First-principles data

La2CuScS5 (space group Pnma) by r²SCAN -> n(La 5d) per atom summed over filled states 1.8, n(La 4f) per atom summed over filled states 0.2, centre of gravity of the occupied La 4f states with respect to the top of the valence band -2.11 eV, n(Cu 3d) per atom summed over filled states 9.7, centre of gravity of the occupied Cu 3d states with respect to the top of the valence band -1.87 eV, n(Sc 3d) per atom summed over filled states 1.6
Zn4Y8Ba5O21 (space group No. 87) by r²SCAN -> n(Ba 5p) per atom summed over filled states 5.9, centre of gravity of the occupied Ba 5p states with respect to the top of the valence band -11.10 eV, n(Y 4d) per atom summed over filled states 1.3, centre of gravity of the occupied Y 4d states with respect to the top of the valence band -2.63 eV, n(Zn 3d) per atom summed over filled states 9.9, centre of gravity of the occupied Zn 3d states with respect to the top of the valence band -4.88 eV
C12H22Br2MgN10O6 (space group No. 2) by r2SCAN+rVV10 -> n(C 2p) per atom summed over filled states 2.7, centre of gravity of the occupied C 2p states with respect to the top of the valence band -5.42 eV, n(O 2p) per atom summed over filled states 5.1, centre of gravity of the occupied O 2p states with respect to the top of the valence band -3.89 eV, n(N 2p) per atom summed over filled states 3.4, centre of gravity of the occupied N 2p states with respect to the top of the valence band -4.34 eV
GaPt3La2 (space group No. 69) by r²SCAN -> n(Ga 4s) per atom summed over filled states 1.2, occupied Ga 4s band center relative to the Fermi level -6.75 eV, n(Ga 4p) per atom summed over filled states 2.0, occupied Ga 4p band center relative to the Fermi level -2.92 eV
CuRuZrSc (space group No. 216) by r²SCAN -> n(Sc 3d) per atom summed over filled states 1.8, occupied Sc 3d band center relative to the Fermi level -2.24 eV, n(Zr 4d) per atom summed over filled states 3.1, occupied Zr 4d band center relative to the Fermi level -2.43 eV, n(Ru 4d) per atom summed over filled states 7.5, occupied Ru 4d band center relative to the Fermi level -2.40 eV
Cu3RuLa2 (space group No. 8) by r²SCAN -> n(Cu 3d) per atom summed over filled states 9.7, occupied Cu 3d band center relative to the Fermi level -3.02 eV
Co2MgNaF8 (space group No. 65) by r2SCAN+U -> n(Co 3d) per atom summed over filled states 6.8, centre of gravity of the occupied Co 3d states with respect to the top of the valence band -4.20 eV, n(F 2p) per atom summed over filled states 5.7, centre of gravity of the occupied F 2p states with respect to the top of the valence band -3.85 eV
ThAlRbTe4 (space group No. 11) by r2SCAN+rVV10 -> n(Rb 4p) per atom summed over filled states 6.0, centre of gravity of the occupied Rb 4p states with respect to the top of the valence band -11.45 eV, n(Al 3p) per atom summed over filled states 1.9, n(Th 6d) per atom summed over filled states 2.3, n(Th 5f) per atom summed over filled states 0.6, centre of gravity of the occupied Th 5f states with respect to the top of the valence band -1.50 eV
YRhPt2 (space group P4/mmm) by r²SCAN -> n(Y 4d) per atom summed over filled states 2.2, occupied Y 4d band center relative to the Fermi level -3.14 eV, n(Rh 4d) per atom summed over filled states 8.3, occupied Rh 4d band center relative to the Fermi level -2.04 eV, n(Pt 5d) per atom summed over filled states 8.9, occupied Pt 5d band center relative to the Fermi level -3.24 eV
Pt2PdRh9 (space group No. 123) by r²SCAN -> n(Rh 4d) per atom summed over filled states 8.2, occupied Rh 4d band center relative to the Fermi level -2.94 eV, n(Pd 4d) per atom summed over filled states 9.1, occupied Pd 4d band center relative to the Fermi level -3.58 eV, n(Pt 5d) per atom summed over filled states 8.8, occupied Pt 5d band center relative to the Fermi level -4.15 eV
InPd5Ca6 (space group No. 71) by r²SCAN -> n(Pd 4d) per atom summed over filled states 9.7, occupied Pd 4d band center relative to the Fermi level -2.72 eV, n(In 5s) per atom summed over filled states 1.6, occupied In 5s band center relative to the Fermi level -5.46 eV, n(In 5p) per atom summed over filled states 2.8, occupied In 5p band center relative to the Fermi level -1.78 eV
YRh5InAs2 (space group P4/mmm) by r²SCAN -> n(In 5p) per atom summed over filled states 2.1, occupied In 5p band center relative to the Fermi level -3.42 eV, n(As 4s) per atom summed over filled states 1.5, occupied As 4s band center relative to the Fermi level -12.62 eV, n(As 4p) per atom summed over filled states 3.4, occupied As 4p band center relative to the Fermi level -5.05 eV
AlFeF6 (space group No. 163) by r2SCAN+U -> n(Fe 3d) per atom summed over filled states 5.5, centre of gravity of the occupied Fe 3d states with respect to the top of the valence band -4.79 eV, n(Al 3p) per atom summed over filled states 0.5, centre of gravity of the occupied Al 3p states with respect to the top of the valence band -3.28 eV, n(F 2p) per atom summed over filled states 5.7, centre of gravity of the occupied F 2p states with respect to the top of the valence band -1.91 eV
VMg2SrF8 (space group No. 65) by r2SCAN+U -> n(V 3d) per atom summed over filled states 3.4, centre of gravity of the occupied V 3d states with respect to the top of the valence band -0.75 eV, n(F 2p) per atom summed over filled states 5.8, centre of gravity of the occupied F 2p states with respect to the top of the valence band -5.99 eV
BaF3 (space group P21/m) by r²SCAN -> n(Ba 5p) per atom summed over filled states 5.9, centre of gravity of the occupied Ba 5p states with respect to the top of the valence band -8.20 eV, n(F 2p) per atom summed over filled states 5.6, centre of gravity of the occupied F 2p states with respect to the top of the valence band -1.19 eV
Au2Se (space group P4/nmm) by r2SCAN+rVV10 -> n(Au 5d) per atom summed over filled states 9.7, occupied Au 5d band center relative to the Fermi level -4.16 eV, n(Se 4p) per atom summed over filled states 4.5, occupied Se 4p band center relative to the Fermi level -4.30 eV